Computed values

At the PBE0-D3(BJ) on r2SCAN+rVV10 geometries level, one H2 molecule in La2Si2O7 (amorphous) (most favorable site in one cell, center to nearest glass atom 2.7 Å before insertion, shortest contact after insertion 2.48 Å for H–O) (remark: not checked against measurements; a learned potential made the glass) shows a solution energy (from the free gas, negative if bound) of -0.16 eV.

At the PBEsol on r2SCAN geometries level, a Ni atom occupying an Al lattice site in Al3 Ru2 [I4/mmm, No. 139] (most favorable crystallographically distinct site, rich conditions limited only by the pure elements or spontaneous vacancies, no other intermetallics or compounds included) (remark: not checked against measurements) shows a solution energy (Ru-rich, Ni from bulk Ni) of 0.47 eV and a solution energy (Al-rich, Ni from bulk Ni) of 1.59 eV.

According to optB86b-vdW on r2SCAN geometries, Ni on Al's site in Mo3Al [Pm-3n] (remark: not checked against measurements) has a solution energy (against bulk Ni and bulk Al) of 1.07 eV.

According to r2SCAN+rVV10, one triplet O2 molecule in MgSiO3 (amorphous) (most favorable site in one cell, center to nearest glass atom 2.6 Å before insertion, shortest contact after insertion 2.31 Å for O–Mg) (remark: not checked against measurements; a learned potential made the glass; bonds of the glass change; the search can miss sites where the gas takes an electron or reacts) has a solution energy (from the free gas, negative if bound) of -0.01 eV and a zero-point correction to the solution energy of 0.05 eV.